Compound & Symmetry & System & Functional & Remark & Result \\
\hline
monoclinic La$_6$PSb$_5$ & C2/m & (010) surface, 6.8 Å film & DFT (PBEsol) & doubtful & D(E) averaged from about 0.2 eV below to about 0.2 eV above E$_F$ 0.643 states/eV per atom \\
tetragonal ordered Ga$_{0.25}$Al$_{0.75}$Sb & I$\bar{4}$2m & neutral point defect V$_{\mathrm{Al}}$ (site 2 of 2), 32-atom cell, from the pure elements & DFT-LDA & doubtful: it includes the strain energy of another functional's geometry & E$_{form}$ 2.40 eV \\
tetragonal Y-Ni-Sn compound YNi$_4$Sn$_6$ & I$\bar{4}$2m & (100) surface, 10.1 Å film & DFT-LDA & - & specific surface energy 1.05 J/m² \\
monoclinic barium strontium chromium oxide BaSrCrO$_4$ & P2$_1$/m & - & r²SCAN+rVV10 & doubtful: it includes the strain energy of another functional's geometry & E$_{form}$ -2.80 eV per atom \\
orthorhombic yttrium scandium nitride YSc$_2$N$_3$ & Pmmn & (100) surface, 8.1 Å film & HSE06 hybrid DFT & - & calculated band gap 0.73 eV \\
InGaNSb & Pmn21 & (100) surface, 11.5 Å film & r²SCAN+SOC & - & specific surface energy 0.25 J/m² \\
rhombohedral Pd-Ni compound PdNi$_3$ & R$\bar{3}$m & - & MEAM (force field) & - & bulk modulus B 187 GPa \\
trigonal cobalt aluminum silicide Co$_2$AlSi$_2$ & P$\bar{3}$m1 & point defect Ga$_{\mathrm{Si}}$, 1 in 18 & r²SCAN+rVV10 & - & D(E) averaged from about 0.4 eV below to about 0.4 eV above E$_F$ 0.359 states/eV per atom \\